Calculated properties

Formula; Symmetry; Theory; Result
Ta3SiS6; P63/mcm; HSE; theoretical E_gap 0.00 eV
MgAg2Al; Fm-3m; r²SCAN; "unscreened free-electron (Drude) plasma energy 7.62 eV; energy of the lowest plasmon mode 8.98 eV; solar absorptance α_s (opaque) 30 %; fraction of daylight transmitted by a 10-nm-thick film 14 %; mean imaginary part of the interband dielectric function from 800 to 2500 nm 7.1"
anti-ThCr2Si2-type Dy2BiO2; -; r²SCAN; "wavelength of the reflectance dip 500 nm; reflectance at the dip 9 %"
orthorhombic Pb3IrO7; Cmcm; r2SCAN shifted to the HSE06 gap; "theoretical blueshift of the absorption onset from the bandgap 0.04 eV; optical absorption edge at 10 μm⁻¹ (direct transitions only) 1.00 eV; direct-transition absorption coefficient α(589 nm) 44 per μm; maximum theoretical PV efficiency for a 0.5-micrometer-thick absorber (direct absorption only) 23.1 %"
monoclinic LiMnAlH6; P21/c; r2SCAN shifted to the HSE06 gap; "theoretical blueshift of the absorption onset from the bandgap 0.03 eV; optical absorption edge at 10 μm⁻¹ (direct transitions only) 2.76 eV; direct-transition absorption coefficient α(589 nm) 0.00 per μm; maximum theoretical PV efficiency for a 0.5-micrometer-thick absorber (direct absorption only) 8.3 %"
hR24-WB3; -; r²SCAN; "CIELAB lightness L* 70; CIE 1976 a* coordinate 2; b* -3; chroma (C*_ab) 4"
monoclinic YSc2Te4; C2/m; r2SCAN+rVV10; ΔE_f -1.51 eV atom⁻¹
FeNiPt2; P4/mmm; r²SCAN; "450 nm reflectance 70 %; 550 nm reflectance 63 %; 633 nm reflectance 63 %; 650 nm reflectance 63 %"
Bi3AlS6; Cmc21; r2SCAN shifted to the HSE06 gap + SOC; "refractive index extrapolated to infinite wavelength 3.40; electronic dielectric constant 11.5; index of refraction at 589 nm 4.51; birefringence in the long-wavelength limit 0.079; Δn(589 nm) 0.127; optical absorption edge at 1 μm⁻¹ (direct transitions only) 1.72 eV"
NiPtBi4; P21/c; r2SCAN+rVV10; "450 nm reflectance 66 %; 550 nm reflectance 67 %; 633 nm reflectance 68 %; 650 nm reflectance 68 %"
tetragonal ZrPt5Si; P4/mmm; r²SCAN; "Re(ε) at 633 nm 12; imaginary part of the relative permittivity at 633 nm 37"
triclinic Rb2SiTe2S; P-1; r2SCAN+rVV10; "average volume of rubidium atoms by Bader partitioning 30.7 Å3; average volume of silicon atoms by Bader partitioning 11.7 Å3; average volume of tellurium atoms by Bader partitioning 56.1 Å3; average volume of sulfur atoms by Bader partitioning 37.4 Å3"
orthorhombic Ti6NbZn5; Cmmm; r²SCAN; "elastic constant C44 87.1 GPa; elastic constant C55 80.4 GPa; elastic constant C66 1.1 GPa"
tetragonal Ca2Ir4Ga3Ge; P-4m2; r²SCAN; "450 nm reflectance 57 %; 550 nm reflectance 60 %; 633 nm reflectance 59 %; 650 nm reflectance 58 %"
orthorhombic Y5Pd2Al4; Pbam; r²SCAN; "C_abs/V of a small sphere in water (400–700 nm) 16 μm²/μm³; C_abs/V of a small sphere in water (700–1350 nm) 5.5 μm²/μm³"
monoclinic LaMg3Ir2; C2/m; r²SCAN; "DOS at the Fermi level (SOC included) 0.39 per eV per atom; cohesive energy E_c including the spin-orbit interaction 4.06 eV atom⁻¹"
Na4CoAuO5; Cmcm; r2SCAN+U shifted to the HSE06 gap; "refractive index extrapolated to infinite wavelength 1.91; electronic dielectric constant 3.67; index of refraction at 589 nm 1.98; birefringence in the long-wavelength limit 0.070; Δn(589 nm) 0.088; Abbe number 19"
orthorhombic Tm3Rh3Ga8; Immm; r²SCAN; "CIELAB lightness L* 77; CIE 1976 a* coordinate 2; b* 2; chroma (C*_ab) 2"
cubic EuMgNiH4; P213; r²SCAN; "electron occupation of the 1s subshell per hydrogen atom 1.3; centroid of the occupied H 1s PDOS (E_VBM = 0) -5.88 eV"
monoclinic ZnInGaSe2S2; C2; r²SCAN; energy separation between the two highest valence bands 0.04 eV
MgSbF6; R-3; HSE; theoretical E_gap 1.29 eV
Co2Sn5; C2/c; r²SCAN; "imaginary part of the dielectric constant due to interband transitions at 3 eV 31; imaginary part of the dielectric constant due to interband transitions at 5 eV 7.5"
tetragonal SrPdCuP2; I-4m2; r²SCAN; density of electronic states at ε_F 0.23 per eV per atom
monoclinic Pu3Ga4Al7; C2/m; r²SCAN; magnetization M 0.00 Bohr magnetons per atom